Simulation summary

Ga5Al2As3Sb4 (Imm2, no. 44), neutral antisite Ga on the Sb sublattice (next to 2 Al and 2 Ga), supercell size: 28 atoms, reference: pure elements by r2SCAN+D4+SOC (remark: doubtful: it includes the strain energy of another functional's geometry) -> ΔE_f 1.63 eV
MnC2O6 (R-3) by HISS -> net magnetization 0.33 Bohr magnetons per atom
Ag7Cu (Cmmm, no. 65), (1 0 0) slab, slab thickness = 15.5 Å by DFT (PBEsol) -> density of states within about 0.2 eV of the Fermi energy 0.269 states/eV per atom
Mn2CoNi12 (C2/m) by MACE-MPA-0 (machine-learned potential) -> modulus of rigidity (Hill average) 86.66 GPa, modulus of elasticity (Hill average) 223.3 GPa, largest normal-mode wavenumber at the simulation cell's Brillouin-zone center 265.8 cm^-1, enthalpy of mixing ΔH_mix from the R-3m end members CoNi4 and MnNi4 -11.72 meV/atom, Voigt-Reuss-Hill Poisson ratio ν_VRH 0.288, longitudinal wave velocity of the polycrystalline aggregate 5.785 km s⁻¹